First-principles data

Q: What does PBEsol give for a substitutional Sb impurity at the Te site (next to 6 Sn) in PbSeSn4Te4 (I4/mmm) (with 25% antimony)?
A: The a-axis length is 4.366 angstrom, the c is 31.41 angstrom, the mean dopant-site bond length (CN = 6) is 3.081 angstrom and the change in cell volume per atom is -1.978 %.

Q: What does rev-vdW-DF2 give for a two-dimensional crystal of SSeZr (P3m1) (5-layer slab) (remark: doubtful)?
A: The VBM depth below vacuum is 5.82 eV.

Q: What does PBE give for the (100) surface of CuAs2 (Pnnm) (7.1 Å film)?
A: The density of states within about 0.2 eV of the Fermi energy is 0.350 states/eV per atom.

Q: What does r2SCAN+rVV10 give for BaBiGaO2Sr5 (P4/mmm)?
A: The computed bandgap is 0.00 eV.

Task: estimate the PBE result for rutile-type O2Ru.
Answer: density of states within about 0.2 eV of the Fermi energy 0.574 states/eV per atom

Q: What does LDA give for MoSeTe (P63mc)?
A: The conduction-band effective mass is 0.55 m₀.

Q: What does PBE give for Ni substituting for Cu in MgCuAl2 (Cmcm) (25% Ni)?
A: The a-axis length is 3.989 angstrom, the unit-cell edge length b is 9.247 angstrom, the c is 7.130 angstrom, the mean dopant-site bond length (CN = 9) is 2.561 angstrom and the change in cell volume per atom is -1.155 %.

Q: What does PBEsol give for C4SiSn3 (P-43m)?
A: The heat of formation is 0.56 eV atom⁻¹.